Simulation summary

r²SCAN on HSE06 geometries predicts that manganese substituting for gallium next to boron substituting for gallium in wurtzite GaN (P6_3mc) (charge -1, spin 5/2, about C1 symmetry, nucleus: Ga with 4 N at 1.91 to 1.96 Å, 3.2 Å from the atom with the most spin) (remark: the isotropic part lacks core polarization; in a test radical the isotropic part was over 25% off the all-electron value) has an isotropic ⁶⁹Ga hyperfine coupling a of 9.47 MHz and an axial ⁶⁹Ga hyperfine coupling b (A∥ = a + 2b) of 0.58 MHz.